Relaxed structures from a DFT study of CH2OH adsorbed on Ir(111) precovered with 9.7 O per nm²

They can include metastable forms and reference structures, such as a clean host or a free molecule. Learned potentials proposed many of the starting structures, and made any amorphous part.

A slab (CH3Ir96O11), relaxed in rev-vdW-DF2 with the first 64 atoms held:
111
Lattice="10.9144 0 0 -5.4572 9.4522 0 0 0 27.5" pbc="T T F"
Ir 1.364 0.788 6
Ir 4.093 0.788 6
Ir 6.822 0.788 6
Ir 9.55 0.788 6
Ir 0 3.151 6
Ir 2.729 3.151 6
Ir 5.457 3.151 6
Ir 8.186 3.151 6
Ir -1.364 5.514 6
Ir 1.364 5.514 6
Ir 4.093 5.514 6
Ir 6.822 5.514 6
Ir -2.729 7.877 6
Ir 0 7.877 6
Ir 2.729 7.877 6
Ir 5.457 7.877 6
Ir 0 0 8.228
Ir 2.729 0 8.228
Ir 5.457 0 8.228
Ir 8.186 0 8.228
Ir -1.364 2.363 8.228
Ir 1.364 2.363 8.228
Ir 4.093 2.363 8.228
Ir 6.822 2.363 8.228
Ir -2.729 4.726 8.228
Ir 0 4.726 8.228
Ir 2.729 4.726 8.228
Ir 5.457 4.726 8.228
Ir -4.093 7.089 8.228
Ir -1.364 7.089 8.228
Ir 1.364 7.089 8.228
Ir 4.093 7.089 8.228
Ir 0 1.575 10.456
Ir 2.729 1.575 10.456
Ir 5.457 1.575 10.456
Ir 8.186 1.575 10.456
Ir -1.364 3.938 10.456
Ir 1.364 3.938 10.456
Ir 4.093 3.938 10.456
Ir 6.822 3.938 10.456
Ir -2.729 6.301 10.456
Ir 0 6.301 10.456
Ir 2.729 6.301 10.456
Ir 5.457 6.301 10.456
Ir -4.093 8.665 10.456
Ir -1.364 8.665 10.456
Ir 1.364 8.665 10.456
Ir 4.093 8.665 10.456
Ir 1.364 0.788 12.684
Ir 4.093 0.788 12.684
Ir 6.822 0.788 12.684
Ir 9.55 0.788 12.684
Ir 0 3.151 12.684
Ir 2.729 3.151 12.684
Ir 5.457 3.151 12.684
Ir 8.186 3.151 12.684
Ir -1.364 5.514 12.684
Ir 1.364 5.514 12.684
Ir 4.093 5.514 12.684
Ir 6.822 5.514 12.684
Ir -2.729 7.877 12.684
Ir 0 7.877 12.684
Ir 2.729 7.877 12.684
Ir 5.457 7.877 12.684
Ir 0.017 0.004 14.907
Ir 2.746 0.004 14.892
Ir 5.455 0 14.912
Ir 8.169 0.009 14.922
Ir -1.363 2.365 14.855
Ir 1.361 2.363 14.915
Ir 4.088 2.371 14.892
Ir 6.843 2.365 14.915
Ir -0.015 4.733 14.919
Ir 2.735 4.71 14.928
Ir 5.477 4.714 14.887
Ir -1.367 7.068 14.905
Ir 1.379 7.08 14.886
Ir 4.097 7.09 14.932
Ir 6.805 7.084 14.891
Ir -2.722 4.724 14.958
Ir 5.424 1.537 17.096
Ir 1.408 3.874 17.145
Ir -4.076 8.692 17.09
Ir -1.365 8.741 17.148
Ir 4.205 8.676 17.137
Ir 0.062 1.535 17.157
Ir 8.184 1.537 17.191
Ir 2.734 1.561 17.186
Ir 4.067 3.86 17.154
Ir 6.808 3.903 17.241
Ir -1.341 3.969 17.198
Ir -2.676 6.325 17.179
Ir -0.057 6.29 17.173
Ir 2.73 6.277 17.183
Ir 5.47 6.347 17.165
Ir 1.314 8.742 17.16
O 2.751 7.939 18.348
O 1.34 5.468 18.418
O 4.121 5.47 18.436
O 6.84 5.572 18.436
O -2.756 7.972 18.439
O 9.613 0.752 18.458
O 5.398 3.014 18.469
O 0.066 3.108 18.456
O 8.225 3.118 18.468
O -0.034 7.924 18.46
C 2.772 1.551 19.372
H 3.534 0.808 19.637
H 3.083 2.573 19.636
H 0.95 1.921 19.932
O 1.581 1.172 19.957

A slab (CH3Ir96O11), relaxed in rev-vdW-DF2 with the first 64 atoms held:
111
Lattice="10.9144 0 0 -5.4572 9.4522 0 0 0 27.5" pbc="T T F"
Ir 1.364 0.788 6
Ir 4.093 0.788 6
Ir 6.822 0.788 6
Ir 9.55 0.788 6
Ir 0 3.151 6
Ir 2.729 3.151 6
Ir 5.457 3.151 6
Ir 8.186 3.151 6
Ir -1.364 5.514 6
Ir 1.364 5.514 6
Ir 4.093 5.514 6
Ir 6.822 5.514 6
Ir -2.729 7.877 6
Ir 0 7.877 6
Ir 2.729 7.877 6
Ir 5.457 7.877 6
Ir 0 0 8.228
Ir 2.729 0 8.228
Ir 5.457 0 8.228
Ir 8.186 0 8.228
Ir -1.364 2.363 8.228
Ir 1.364 2.363 8.228
Ir 4.093 2.363 8.228
Ir 6.822 2.363 8.228
Ir -2.729 4.726 8.228
Ir 0 4.726 8.228
Ir 2.729 4.726 8.228
Ir 5.457 4.726 8.228
Ir -4.093 7.089 8.228
Ir -1.364 7.089 8.228
Ir 1.364 7.089 8.228
Ir 4.093 7.089 8.228
Ir 0 1.575 10.456
Ir 2.729 1.575 10.456
Ir 5.457 1.575 10.456
Ir 8.186 1.575 10.456
Ir -1.364 3.938 10.456
Ir 1.364 3.938 10.456
Ir 4.093 3.938 10.456
Ir 6.822 3.938 10.456
Ir -2.729 6.301 10.456
Ir 0 6.301 10.456
Ir 2.729 6.301 10.456
Ir 5.457 6.301 10.456
Ir -4.093 8.665 10.456
Ir -1.364 8.665 10.456
Ir 1.364 8.665 10.456
Ir 4.093 8.665 10.456
Ir 1.364 0.788 12.684
Ir 4.093 0.788 12.684
Ir 6.822 0.788 12.684
Ir 9.55 0.788 12.684
Ir 0 3.151 12.684
Ir 2.729 3.151 12.684
Ir 5.457 3.151 12.684
Ir 8.186 3.151 12.684
Ir -1.364 5.514 12.684
Ir 1.364 5.514 12.684
Ir 4.093 5.514 12.684
Ir 6.822 5.514 12.684
Ir -2.729 7.877 12.684
Ir 0 7.877 12.684
Ir 2.729 7.877 12.684
Ir 5.457 7.877 12.684
Ir 0.004 4.726 14.849
Ir 2.713 0 14.887
Ir 1.357 2.346 14.889
Ir 4.101 2.365 14.916
Ir 6.838 2.377 14.906
Ir 9.536 2.375 14.918
Ir 2.73 4.71 14.915
Ir 5.456 4.74 14.894
Ir -1.377 7.082 14.88
Ir 1.37 7.086 14.925
Ir 4.109 7.1 14.91
Ir 6.824 7.071 14.919
Ir 2.744 9.447 14.89
Ir -0.002 9.45 14.911
Ir 0.007 0.003 14.953
Ir -2.721 4.723 14.958
Ir 5.399 1.521 17.122
Ir 1.385 3.92 17.081
Ir 0.025 6.298 17.092
Ir -1.359 8.704 17.078
Ir 0.081 1.591 17.155
Ir 2.732 1.577 17.183
Ir 8.178 1.627 17.168
Ir -1.354 3.915 17.195
Ir 4.028 3.884 17.153
Ir 6.857 3.877 17.185
Ir 2.622 6.212 17.152
Ir -2.688 6.334 17.244
Ir 1.261 8.62 17.155
Ir 4.084 8.65 17.226
Ir -4.045 8.745 17.162
Ir 5.459 6.277 17.25
O 6.766 0.757 18.426
O 9.569 0.849 18.426
O 5.403 3.081 18.417
O 3.98 5.449 18.444
O 2.622 7.808 18.41
O 0.098 3.169 18.474
O 6.854 5.432 18.468
O -1.232 5.544 18.458
O 5.528 7.937 18.467
O -2.633 8.001 18.47
C 2.778 1.566 19.369
H 2.106 0.739 19.642
H 3.822 1.349 19.625
O 2.433 2.769 19.946
H 1.462 2.89 19.9

A slab (CH3Ir96O11), relaxed in rev-vdW-DF2 with the first 64 atoms held:
111
Lattice="10.9144 0 0 -5.4572 9.4522 0 0 0 27.5" pbc="T T F"
Ir 1.364 0.788 6
Ir 4.093 0.788 6
Ir 6.822 0.788 6
Ir 9.55 0.788 6
Ir 0 3.151 6
Ir 2.729 3.151 6
Ir 5.457 3.151 6
Ir 8.186 3.151 6
Ir -1.364 5.514 6
Ir 1.364 5.514 6
Ir 4.093 5.514 6
Ir 6.822 5.514 6
Ir -2.729 7.877 6
Ir 0 7.877 6
Ir 2.729 7.877 6
Ir 5.457 7.877 6
Ir 0 0 8.228
Ir 2.729 0 8.228
Ir 5.457 0 8.228
Ir 8.186 0 8.228
Ir -1.364 2.363 8.228
Ir 1.364 2.363 8.228
Ir 4.093 2.363 8.228
Ir 6.822 2.363 8.228
Ir -2.729 4.726 8.228
Ir 0 4.726 8.228
Ir 2.729 4.726 8.228
Ir 5.457 4.726 8.228
Ir -4.093 7.089 8.228
Ir -1.364 7.089 8.228
Ir 1.364 7.089 8.228
Ir 4.093 7.089 8.228
Ir 0 1.575 10.456
Ir 2.729 1.575 10.456
Ir 5.457 1.575 10.456
Ir 8.186 1.575 10.456
Ir -1.364 3.938 10.456
Ir 1.364 3.938 10.456
Ir 4.093 3.938 10.456
Ir 6.822 3.938 10.456
Ir -2.729 6.301 10.456
Ir 0 6.301 10.456
Ir 2.729 6.301 10.456
Ir 5.457 6.301 10.456
Ir -4.093 8.665 10.456
Ir -1.364 8.665 10.456
Ir 1.364 8.665 10.456
Ir 4.093 8.665 10.456
Ir 1.364 0.788 12.684
Ir 4.093 0.788 12.684
Ir 6.822 0.788 12.684
Ir 9.55 0.788 12.684
Ir 0 3.151 12.684
Ir 2.729 3.151 12.684
Ir 5.457 3.151 12.684
Ir 8.186 3.151 12.684
Ir -1.364 5.514 12.684
Ir 1.364 5.514 12.684
Ir 4.093 5.514 12.684
Ir 6.822 5.514 12.684
Ir -2.729 7.877 12.684
Ir 0 7.877 12.684
Ir 2.729 7.877 12.684
Ir 5.457 7.877 12.684
Ir 0.03 0.014 14.915
Ir 5.433 0.015 14.915
Ir 1.36 2.366 14.922
Ir 4.106 2.367 14.92
Ir 6.833 2.367 14.908
Ir 9.545 2.364 14.908
Ir -2.725 4.723 14.897
Ir -0.004 4.729 14.908
Ir 2.729 4.692 14.916
Ir 5.468 4.732 14.906
Ir -1.361 7.077 14.908
Ir 1.378 7.095 14.899
Ir 4.085 7.094 14.901
Ir 6.822 7.078 14.909
Ir -2.725 9.441 14.925
Ir 2.73 9.437 14.897
Ir 0.046 1.551 17.149
Ir 8.195 1.601 17.133
Ir -0.014 6.274 17.133
Ir 5.489 6.283 17.134
Ir 2.735 6.351 17.148
Ir 1.412 8.637 17.145
Ir 4.053 8.633 17.149
Ir 2.732 1.569 17.196
Ir 5.415 1.559 17.16
Ir 1.411 3.901 17.163
Ir 4.07 3.896 17.154
Ir -1.407 3.961 17.169
Ir 6.872 3.961 17.175
Ir -2.72 6.247 17.175
Ir -4.064 8.71 17.168
Ir -1.367 8.703 17.153
O 6.819 0.789 18.422
O 9.564 0.786 18.424
O 0.005 3.148 18.443
O 5.47 3.149 18.443
O 1.376 5.497 18.429
O 4.096 5.495 18.422
O -2.716 7.866 18.444
O -0.001 7.875 18.421
O 5.476 7.881 18.419
O -2.73 4.727 18.581
C 2.778 1.57 19.393
H 3.197 2.556 19.643
H 3.46 0.754 19.659
H 0.985 2.111 19.922
O 1.558 1.319 19.98

A slab (CH3Ir96O11), relaxed in rev-vdW-DF2 with the first 64 atoms held:
111
Lattice="10.9144 0 0 -5.4572 9.4522 0 0 0 27.5" pbc="T T F"
Ir 1.364 0.788 6
Ir 4.093 0.788 6
Ir 6.822 0.788 6
Ir 9.55 0.788 6
Ir 0 3.151 6
Ir 2.729 3.151 6
Ir 5.457 3.151 6
Ir 8.186 3.151 6
Ir -1.364 5.514 6
Ir 1.364 5.514 6
Ir 4.093 5.514 6
Ir 6.822 5.514 6
Ir -2.729 7.877 6
Ir 0 7.877 6
Ir 2.729 7.877 6
Ir 5.457 7.877 6
Ir 0 0 8.228
Ir 2.729 0 8.228
Ir 5.457 0 8.228
Ir 8.186 0 8.228
Ir -1.364 2.363 8.228
Ir 1.364 2.363 8.228
Ir 4.093 2.363 8.228
Ir 6.822 2.363 8.228
Ir -2.729 4.726 8.228
Ir 0 4.726 8.228
Ir 2.729 4.726 8.228
Ir 5.457 4.726 8.228
Ir -4.093 7.089 8.228
Ir -1.364 7.089 8.228
Ir 1.364 7.089 8.228
Ir 4.093 7.089 8.228
Ir 0 1.575 10.456
Ir 2.729 1.575 10.456
Ir 5.457 1.575 10.456
Ir 8.186 1.575 10.456
Ir -1.364 3.938 10.456
Ir 1.364 3.938 10.456
Ir 4.093 3.938 10.456
Ir 6.822 3.938 10.456
Ir -2.729 6.301 10.456
Ir 0 6.301 10.456
Ir 2.729 6.301 10.456
Ir 5.457 6.301 10.456
Ir -4.093 8.665 10.456
Ir -1.364 8.665 10.456
Ir 1.364 8.665 10.456
Ir 4.093 8.665 10.456
Ir 1.364 0.788 12.684
Ir 4.093 0.788 12.684
Ir 6.822 0.788 12.684
Ir 9.55 0.788 12.684
Ir 0 3.151 12.684
Ir 2.729 3.151 12.684
Ir 5.457 3.151 12.684
Ir 8.186 3.151 12.684
Ir -1.364 5.514 12.684
Ir 1.364 5.514 12.684
Ir 4.093 5.514 12.684
Ir 6.822 5.514 12.684
Ir -2.729 7.877 12.684
Ir 0 7.877 12.684
Ir 2.729 7.877 12.684
Ir 5.457 7.877 12.684
Ir 5.478 0.01 14.897
Ir 8.172 0.014 14.92
Ir 6.824 2.342 14.922
Ir -1.364 2.365 14.853
Ir 1.366 2.353 14.929
Ir 4.091 2.382 14.888
Ir -0.007 4.729 14.936
Ir 2.731 4.728 14.935
Ir 5.473 4.708 14.905
Ir 8.19 4.716 14.914
Ir -1.362 7.089 14.914
Ir 1.376 7.079 14.884
Ir 4.09 7.107 14.908
Ir 6.812 7.071 14.891
Ir -5.449 9.45 14.941
Ir -2.716 9.45 14.912
Ir 2.705 1.49 17.15
Ir 5.498 6.33 17.073
Ir -4.089 8.622 17.105
Ir -1.389 8.632 17.092
Ir 0.014 1.531 17.172
Ir 5.496 1.524 17.187
Ir 8.158 1.566 17.204
Ir 1.337 3.922 17.165
Ir 4.148 3.949 17.206
Ir -1.407 3.992 17.176
Ir 6.873 4.006 17.151
Ir -2.77 6.346 17.171
Ir -0.079 6.314 17.161
Ir 2.76 6.34 17.215
Ir 1.352 8.727 17.185
Ir 4.156 8.672 17.156
O -0.033 3.138 18.423
O 2.715 3.088 18.395
O 5.535 3.14 18.429
O 1.309 5.522 18.407
O 2.755 7.942 18.44
O 4.03 0.699 18.465
O 9.594 0.761 18.47
O 8.181 3.211 18.479
O 4.258 5.603 18.478
O -0.069 7.871 18.454
C -3.02 6.827 19.201
O -3.687 8.144 19.281
H -3.018 8.812 19.547
H 7.217 6.115 19.688
H -2.052 6.886 19.716

A slab (CH3Ir96O11), relaxed in rev-vdW-DF2 with the first 64 atoms held:
111
Lattice="10.9144 0 0 -5.4572 9.4522 0 0 0 27.5" pbc="T T F"
Ir 1.364 0.788 6
Ir 4.093 0.788 6
Ir 6.822 0.788 6
Ir 9.55 0.788 6
Ir 0 3.151 6
Ir 2.729 3.151 6
Ir 5.457 3.151 6
Ir 8.186 3.151 6
Ir -1.364 5.514 6
Ir 1.364 5.514 6
Ir 4.093 5.514 6
Ir 6.822 5.514 6
Ir -2.729 7.877 6
Ir 0 7.877 6
Ir 2.729 7.877 6
Ir 5.457 7.877 6
Ir 0 0 8.228
Ir 2.729 0 8.228
Ir 5.457 0 8.228
Ir 8.186 0 8.228
Ir -1.364 2.363 8.228
Ir 1.364 2.363 8.228
Ir 4.093 2.363 8.228
Ir 6.822 2.363 8.228
Ir -2.729 4.726 8.228
Ir 0 4.726 8.228
Ir 2.729 4.726 8.228
Ir 5.457 4.726 8.228
Ir -4.093 7.089 8.228
Ir -1.364 7.089 8.228
Ir 1.364 7.089 8.228
Ir 4.093 7.089 8.228
Ir 0 1.575 10.456
Ir 2.729 1.575 10.456
Ir 5.457 1.575 10.456
Ir 8.186 1.575 10.456
Ir -1.364 3.938 10.456
Ir 1.364 3.938 10.456
Ir 4.093 3.938 10.456
Ir 6.822 3.938 10.456
Ir -2.729 6.301 10.456
Ir 0 6.301 10.456
Ir 2.729 6.301 10.456
Ir 5.457 6.301 10.456
Ir -4.093 8.665 10.456
Ir -1.364 8.665 10.456
Ir 1.364 8.665 10.456
Ir 4.093 8.665 10.456
Ir 1.364 0.788 12.684
Ir 4.093 0.788 12.684
Ir 6.822 0.788 12.684
Ir 9.55 0.788 12.684
Ir 0 3.151 12.684
Ir 2.729 3.151 12.684
Ir 5.457 3.151 12.684
Ir 8.186 3.151 12.684
Ir -1.364 5.514 12.684
Ir 1.364 5.514 12.684
Ir 4.093 5.514 12.684
Ir 6.822 5.514 12.684
Ir -2.729 7.877 12.684
Ir 0 7.877 12.684
Ir 2.729 7.877 12.684
Ir 5.457 7.877 12.684
Ir 0.029 0.015 14.916
Ir 5.437 0.012 14.9
Ir 8.186 -0.001 14.914
Ir -1.36 2.365 14.858
Ir 1.353 2.366 14.925
Ir 4.083 2.369 14.888
Ir 6.84 2.366 14.909
Ir -0.014 4.736 14.918
Ir 2.729 4.695 14.914
Ir 5.474 4.728 14.904
Ir -1.364 7.069 14.903
Ir 1.384 7.079 14.882
Ir 4.098 7.088 14.934
Ir 6.81 7.088 14.893
Ir -2.727 9.444 14.916
Ir -2.723 4.724 14.96
Ir 5.421 1.544 17.082
Ir 2.729 6.341 17.145
Ir 1.359 8.691 17.075
Ir 3.994 8.665 17.141
Ir 0.029 1.549 17.176
Ir 8.155 1.512 17.178
Ir 2.727 1.567 17.199
Ir 1.411 3.898 17.157
Ir 4.036 3.855 17.151
Ir 6.804 3.884 17.211
Ir -1.317 3.982 17.198
Ir -2.639 6.313 17.187
Ir -0.023 6.314 17.161
Ir 5.478 6.275 17.197
Ir -4.04 8.725 17.169
Ir -1.341 8.746 17.151
O 8.216 3.093 18.424
O 1.374 5.524 18.419
O 4.039 5.463 18.433
O 6.889 5.515 18.431
O 5.432 7.942 18.369
O 0.059 7.966 18.444
O 9.531 0.749 18.46
O 5.396 3.014 18.468
O 0.06 3.14 18.477
O -2.67 7.935 18.462
C 2.777 1.568 19.388
H 3.495 0.781 19.647
H 3.153 2.57 19.643
H 0.978 2.043 19.944
O 1.571 1.264 19.981

A slab (Ir96O10), relaxed in rev-vdW-DF2 with the first 64 atoms held:
106
Lattice="10.9144 0 0 -5.4572 9.4522 0 0 0 27.5" pbc="T T F"
Ir 1.364 0.788 6
Ir 4.093 0.788 6
Ir 6.822 0.788 6
Ir 9.55 0.788 6
Ir 0 3.151 6
Ir 2.729 3.151 6
Ir 5.457 3.151 6
Ir 8.186 3.151 6
Ir -1.364 5.514 6
Ir 1.364 5.514 6
Ir 4.093 5.514 6
Ir 6.822 5.514 6
Ir -2.729 7.877 6
Ir 0 7.877 6
Ir 2.729 7.877 6
Ir 5.457 7.877 6
Ir 0 0 8.228
Ir 2.729 0 8.228
Ir 5.457 0 8.228
Ir 8.186 0 8.228
Ir -1.364 2.363 8.228
Ir 1.364 2.363 8.228
Ir 4.093 2.363 8.228
Ir 6.822 2.363 8.228
Ir -2.729 4.726 8.228
Ir 0 4.726 8.228
Ir 2.729 4.726 8.228
Ir 5.457 4.726 8.228
Ir -4.093 7.089 8.228
Ir -1.364 7.089 8.228
Ir 1.364 7.089 8.228
Ir 4.093 7.089 8.228
Ir 0 1.575 10.456
Ir 2.729 1.575 10.456
Ir 5.457 1.575 10.456
Ir 8.186 1.575 10.456
Ir -1.364 3.938 10.456
Ir 1.364 3.938 10.456
Ir 4.093 3.938 10.456
Ir 6.822 3.938 10.456
Ir -2.729 6.301 10.456
Ir 0 6.301 10.456
Ir 2.729 6.301 10.456
Ir 5.457 6.301 10.456
Ir -4.093 8.665 10.456
Ir -1.364 8.665 10.456
Ir 1.364 8.665 10.456
Ir 4.093 8.665 10.456
Ir 1.364 0.788 12.684
Ir 4.093 0.788 12.684
Ir 6.822 0.788 12.684
Ir 9.55 0.788 12.684
Ir 0 3.151 12.684
Ir 2.729 3.151 12.684
Ir 5.457 3.151 12.684
Ir 8.186 3.151 12.684
Ir -1.364 5.514 12.684
Ir 1.364 5.514 12.684
Ir 4.093 5.514 12.684
Ir 6.822 5.514 12.684
Ir -2.729 7.877 12.684
Ir 0 7.877 12.684
Ir 2.729 7.877 12.684
Ir 5.457 7.877 12.684
Ir 0.001 4.729 14.849
Ir 1.348 2.351 14.877
Ir 4.114 2.372 14.906
Ir 6.842 2.376 14.906
Ir 9.532 2.375 14.918
Ir 2.732 4.716 14.917
Ir 5.458 4.743 14.893
Ir -1.375 7.078 14.88
Ir 1.371 7.085 14.927
Ir 4.107 7.1 14.911
Ir 6.822 7.068 14.921
Ir -2.744 9.443 14.878
Ir 0.006 9.448 14.914
Ir 2.744 9.446 14.891
Ir -2.723 4.723 14.953
Ir -5.455 9.449 14.954
Ir 2.729 1.574 17.049
Ir 5.386 1.523 17.134
Ir 1.382 3.914 17.093
Ir 0.025 6.297 17.096
Ir -1.359 8.704 17.078
Ir 0.084 1.596 17.159
Ir 8.177 1.628 17.174
Ir -1.349 3.913 17.202
Ir 4.022 3.873 17.161
Ir 6.86 3.878 17.185
Ir 2.62 6.21 17.156
Ir -2.688 6.335 17.246
Ir 1.26 8.617 17.158
Ir 4.085 8.65 17.231
Ir -4.039 8.756 17.18
Ir 5.457 6.275 17.25
O 6.764 0.758 18.422
O 9.57 0.851 18.424
O 5.408 3.083 18.422
O 3.98 5.443 18.446
O 2.624 7.808 18.414
O 0.107 3.171 18.471
O 6.853 5.434 18.466
O -1.233 5.545 18.46
O 5.53 7.934 18.465
O -2.631 8.004 18.472
